Simulation summary

[PBEsol] Ag3Te (0001) surface in P63/mmc, 7.1 Å slab: surface energy = 0.62 J/m²
[LDA] hexagonal La2O2S (11-20) surface, 6.0 Å slab (remark: doubtful: it includes the strain energy of another functional's geometry): surface energy = 1.17 J/m²
[BEEF-vdW] SrSn2Te3 (110) surface in Pmc21, 12.1 Å slab (remark: doubtful: it includes the strain energy of another functional's geometry): surface energy = 0.27 J/m²
[r2SCAN] Fe2Si in P-62m, (10-10) surface, 5.6 Å film: surface energy = 2.26 J/m²
[LDA] D022 TaNi3 in I4/mmm, (100) surface, 5.4 Å film (remark: doubtful: it includes the strain energy of another functional's geometry): surface energy = 3.22 J/m²
[PET-MAD-S 1.6 (machine-learned potential)] InGaAsSb (110) surface in P2221, 17.3 Å slab: surface energy = 0.49 J/m²
[PET-OMAD-S+D3(BJ) (machine-learned potential)] double perovskite Ba2CaTeO6 (110) surface, 11.8 Å slab: surface energy = 1.46 J/m²
[HSEsol] CuInGa3 in P21/m, (010) surface, 7.8 Å film (remark: doubtful: it includes the strain energy of another functional's geometry): surface energy = 0.80 J/m²
[optB88-vdW] Hf4InGaN2 (11-20) surface in P-6m2, 6.4 Å slab (remark: doubtful: it includes the strain energy of another functional's geometry): surface energy = 1.99 J/m²
[r2SCAN] Ta3V2C5 (110) surface in I4/mmm, 4.3 Å slab: surface energy = 1.72 J/m²
[r2SCAN] AgZnInTe3 in Cm, (010) surface, 8.9 Å film: surface energy = 0.27 J/m²
[PET-MAD-S 1.6+D3(BJ) (machine-learned potential)] La2WN4 in Fddd, (001) surface, 13.1 Å film: surface energy = 1.26 J/m²
[optB88-vdW] AuGeP2 (110) surface in I-42d, 5.9 Å slab (remark: doubtful: it includes the strain energy of another functional's geometry): surface energy = 0.85 J/m²
[mBEEF] La5Ga2 (100) surface in C2/c, 8.0 Å slab (remark: doubtful: it includes the strain energy of another functional's geometry): surface energy = 0.75 J/m²
[PBEsol] Nb4NiP in P4/mcc, (101) surface, 7.7 Å film: surface energy = 2.54 J/m²
[HSE06] Ta11Nb in Cmmm, (010) surface, 13.9 Å film (remark: doubtful: it includes the strain energy of another functional's geometry): surface energy = 2.63 J/m²
[PET-OMat-S (machine-learned potential)] Sc4Pd2AuGa (10-10) surface in R-3m, 5.4 Å slab: surface energy = 1.22 J/m²
[r2SCAN+rVV10] FePdSb4 (001) surface in P21/c, 12.8 Å slab (remark: doubtful: it includes the strain energy of another functional's geometry): surface energy = 0.65 J/m²
[PBEsol] MgCdZn2Te4 in P3m1, (11-20) surface, 6.6 Å film: surface energy = 0.28 J/m²
[r2SCAN+SOC] ThRuSi3 (100) surface in I4mm, 4.2 Å slab: surface energy = 1.56 J/m²
[vdW-DF2] InAl8 (001) surface in I4/mmm, 8.0 Å slab (remark: doubtful: it includes the strain energy of another functional's geometry): surface energy = 0.41 J/m²
[PBEsol] Ca2Pt2Sn (100) surface in Immm, 4.4 Å slab: surface energy = 1.00 J/m²
[HSE06] Sc3Ga2N5 (010) surface in Immm, 6.7 Å slab: surface energy = 1.07 J/m²
[MACE-MPA-0 (machine-learned potential)] Ag3Zn3Al2 in C2/m, (010) surface, 9.1 Å film: surface energy = 0.66 J/m²
[MACE-MPA-0 (machine-learned potential)] LuCuO2 in R-3m, (11-20) surface, 5.1 Å film: surface energy = 1.18 J/m²
[GAM] Ga3N2P (10-10) surface in P31m, 10.2 Å slab (remark: doubtful: it includes the strain energy of another functional's geometry): surface energy = 0.38 J/m²
[PET-MAD-S 1.6 (machine-learned potential)] Sr2N2F (010) surface in C2/c, 6.3 Å slab: surface energy = 0.78 J/m²
[PBEsol] Sc4FeAl3 (110) surface in P4/mmm, 9.1 Å slab: surface energy = 1.65 J/m²
[SCAN+rVV10] HgS (100) surface in Pmmn, 6.3 Å slab (remark: doubtful: it includes the strain energy of another functional's geometry): surface energy = 0.31 J/m²
[r2SCAN+D3(BJ)] Y4CS3 in I4/mmm, (100) surface, 13.4 Å film: surface energy = 0.92 J/m²
[r2SCAN] HfPdCuIn (110) surface in F-43m, 13.6 Å slab: surface energy = 1.61 J/m²
[r2SCAN+SOC] RuSbAs (010) surface in P21/c, 16.1 Å slab (remark: doubtful: it includes the strain energy of another functional's geometry): surface energy = 1.26 J/m²